Computed values

With DFT (PBEsol), we obtain for Ra3Sr3Se2O4 in P-1 a shear modulus (Hill average) of 16.83 GPa, a Young's modulus (Hill average) of 42.54 GPa, a Poisson's ratio (Hill average) of 0.264, a longitudinal speed of sound in a polycrystal of 2.939 km/s and a transverse speed of sound in a polycrystal of 1.666 km/s. With MACE-MPA-0 (machine-learned potential), we obtain for Ga4BAs5 in R3m a shear modulus (Hill average) of 35.69 GPa, a Young's modulus (Hill average) of 91.70 GPa, an elastic constant C11 of 123.4 GPa, an elastic constant C12 of 49.62 GPa, an elastic constant C13 of 38.37 GPa and an elastic constant C33 of 139.4 GPa. With r2SCAN meta-GGA, we obtain for Mg2CrSO8 in Amm2 a shear modulus (Hill average) of 50.02 GPa, a Young's modulus (Hill average) of 122.0 GPa, a highest zone-centre vibration of the computed cell of 1169 cm⁻¹, an energy of mixing from MgCrO4 and MgSO4 in the Cmcm structure of 10.80 meV/atom, a Poisson's ratio (Hill average) of 0.220 and a longitudinal speed of sound in a polycrystal of 6.661 km/s. With GFN1-xTB (tight binding), we obtain for In$_{2}$Ga$_{3}$AlP$_{6}$ in No. 156 a shear modulus (Hill average) of 32.42 GPa, a Young's modulus (Hill average) of 84.41 GPa, an elastic constant C11 of 115.4 GPa, an elastic constant C12 of 52.81 GPa, an elastic constant C13 of 38.55 GPa and an elastic constant C33 of 149.0 GPa. Calculations on LiYAuTl in No. 216 with MACE-MPA-0 (machine-learned potential) yield a shear modulus (Hill average) of 29.51 GPa, a Young's modulus (Hill average) of 77.63 GPa, an elastic constant C11 of 92.20 GPa, an elastic constant C12 of 58.91 GPa, an elastic constant C44 of 43.29 GPa and a Poisson's ratio (Hill average) of 0.315. Calculations on MgZrRhIn in No. 216 with PET-OMat-S (machine-learned potential) yield a shear modulus (Hill average) of 31.62 GPa, a Young's modulus (Hill average) of 86.20 GPa, an elastic constant C11 of 128.2 GPa, an elastic constant C12 of 93.38 GPa, an elastic constant C44 of 47.14 GPa and a Poisson's ratio (Hill average) of 0.363. With PET-OMat-S (machine-learned potential), we obtain for Sr$_{2}$BiCl in No. 166 a shear modulus (Hill average) of 7.75 GPa, a Young's modulus (Hill average) of 20.64 GPa, an elastic constant C11 of 39.02 GPa, an elastic constant C12 of 18.44 GPa, an elastic constant C13 of 14.95 GPa and an elastic constant C33 of 21.04 GPa. Calculations on In$_{3}$GaP$_{3}$Bi in No. 8 with DFT (PBEsol) yield a shear modulus (Hill average) of 25.31 GPa, a Young's modulus (Hill average) of 66.18 GPa, a Poisson's ratio (Hill average) of 0.307, a longitudinal speed of sound in a polycrystal of 4.035 km/s, a transverse speed of sound in a polycrystal of 2.128 km/s and an elastic Debye temperature of 237.3 K. Calculations on YRhAl5 in P4/mmm with MACE-MPA-0 (machine-learned potential) yield a shear modulus (Hill average) of 75.74 GPa, a Young's modulus (Hill average) of 182.5 GPa, an elastic constant C11 of 199.3 GPa, an elastic constant C12 of 38.80 GPa, an elastic constant C13 of 60.85 GPa and an elastic constant C33 of 210.1 GPa. Calculations on Sr$_{3}$Ga$_{2}$O$_{6}$ in No. 139 with PET-MAD-S 1.6+D3(BJ) (machine-learned potential) yield a shear modulus (Hill average) of 62.11 GPa, a Young's modulus (Hill average) of 159.8 GPa, an elastic constant C11 of 186.7 GPa, an elastic constant C12 of 136.7 GPa, an elastic constant C13 of 64.60 GPa and an elastic constant C33 of 222.2 GPa. With MACE-MPA-0 (machine-learned potential), we obtain for Ru2Pt3Ag in P4/mmm a shear modulus (Hill average) of 93.76 GPa, a Young's modulus (Hill average) of 245.6 GPa, an elastic constant C11 of 408.9 GPa, an elastic constant C12 of 105.8 GPa, an elastic constant C13 of 159.8 GPa and an elastic constant C33 of 281.0 GPa. Calculations on Zr$_{2}$SiN in No. 166 with PET-OMAD-S (machine-learned potential) yield a shear modulus (Hill average) of 58.90 GPa, a Young's modulus (Hill average) of 157.4 GPa, an elastic constant C11 of 242.5 GPa, an elastic constant C12 of 101.8 GPa, an elastic constant C13 of 123.4 GPa and an elastic constant C33 of 261.0 GPa. Calculations on TaCuGe$_{2}$ in No. 123 with PET-OMAD-S (machine-learned potential) yield a shear modulus (Hill average) of 33.76 GPa, a Young's modulus (Hill average) of 93.96 GPa, an elastic constant C11 of 159.0 GPa, an elastic constant C12 of 148.0 GPa, an elastic constant C13 of 116.0 GPa and an elastic constant C33 of 227.2 GPa. Calculations on Ce$_{2}$FeCo$_{3}$P$_{4}$ in No. 21 with MACE-MPA-0 (machine-learned potential) yield a shear modulus (Hill average) of 66.07 GPa, a Young's modulus (Hill average) of 164.6 GPa, a highest zone-centre vibration of the computed cell of 323.0 cm⁻¹, an energy of mixing from CeFe2P2 and CeCo2P2 in the I4/mmm structure of 1.669 meV/atom, a Poisson's ratio (Hill average) of 0.246 and a longitudinal speed of sound in a polycrystal of 5.133 km/s. Calculations on Al$_{2}$Sc$_{3}$N$_{5}$ in No. 12 with PET-MAD-S 1.6 (machine-learned potential) yield a shear modulus (Hill average) of 171.7 GPa, a Young's modulus (Hill average) of 404.7 GPa, a Poisson's ratio (Hill average) of 0.178, a longitudinal speed of sound in a polycrystal of 10.16 km/s, a transverse speed of sound in a polycrystal of 6.359 km/s and an elastic Debye temperature of 964.0 K. With PET-OMAD-S (machine-learned potential), we obtain for Sc$_{3}$InGaN$_{5}$ in No. 160 a shear modulus (Hill average) of 97.87 GPa, a Young's modulus (Hill average) of 251.7 GPa, an elastic constant C11 of 368.7 GPa, an elastic constant C12 of 130.0 GPa, an elastic constant C13 of 99.17 GPa and an elastic constant C33 of 369.9 GPa. Calculations on BaAu$_{2}$In$_{2}$ in No. 139 with PET-OMAD-S (machine-learned potential) yield a shear modulus (Hill average) of 16.22 GPa, a Young's modulus (Hill average) of 44.66 GPa, an elastic constant C11 of 81.32 GPa, an elastic constant C12 of 38.97 GPa, an elastic constant C13 of 56.26 GPa and an elastic constant C33 of 80.61 GPa. With DFT (PBEsol), we obtain for Pb$_{4}$GeSe$_{2}$Te$_{3}$ in No. 160 a shear modulus (Hill average) of 31.18 GPa, a Young's modulus (Hill average) of 77.53 GPa, an elastic constant C11 of 89.74 GPa, an elastic constant C12 of 21.98 GPa and an elastic constant C13 of 38.57 GPa. With DFT (PBEsol), we obtain for NaRhTe2 in R3m a shear modulus (Hill average) of 16.52 GPa, a Young's modulus (Hill average) of 44.24 GPa, an elastic constant C11 of 99.13 GPa, an elastic constant C12 of 35.89 GPa, an elastic constant C13 of 28.90 GPa and an elastic constant C33 of 51.05 GPa. Calculations on Cd$_{3}$Zn$_{3}$S$_{2}$Te$_{4}$ in No. 156 with PET-OMAD-S (machine-learned potential) yield a shear modulus (Hill average) of 17.93 GPa, a Young's modulus (Hill average) of 47.89 GPa, an elastic constant C11 of 69.49 GPa, an elastic constant C12 of 37.10 GPa, an elastic constant C13 of 33.22 GPa and an elastic constant C33 of 92.95 GPa. Calculations on AgSbF4 in P4/mmm with PBEsol+D4 yield a shear modulus (Hill average) of 25.36 GPa, a Young's modulus (Hill average) of 69.31 GPa, an elastic constant C11 of 139.8 GPa, an elastic constant C12 of 76.43 GPa and an elastic constant C13 of 59.63 GPa. With SevenNet-0 (machine-learned potential), we obtain for NbNi$_{2}$Al in No. 123 a shear modulus (Hill average) of 49.41 GPa, a Young's modulus (Hill average) of 136.4 GPa, an elastic constant C11 of 228.0 GPa, an elastic constant C12 of 157.8 GPa, an elastic constant C13 of 172.5 GPa and an elastic constant C33 of 252.6 GPa. Calculations on Ru3As7P5 in P1 with SevenNet-l3i5 (machine-learned potential) yield a shear modulus (Hill average) of 41.03 GPa, a Young's modulus (Hill average) of 110.7 GPa, a highest zone-centre vibration of the computed cell of 363.1 cm⁻¹, an energy of mixing from RuP4 and RuAs4 in the P-1 structure of 37.11 meV/atom, a Poisson's ratio (Hill average) of 0.349 and a longitudinal speed of sound in a polycrystal of 5.390 km/s. Calculations on CdPt$_{3}$O$_{6}$ in No. 65 with r2SCAN meta-GGA yield a shear modulus (Hill average) of 75.51 GPa, a Young's modulus (Hill average) of 203.2 GPa, a Poisson's ratio (Hill average) of 0.346, a longitudinal speed of sound in a polycrystal of 5.362 km/s and a transverse speed of sound in a polycrystal of 2.604 km/s.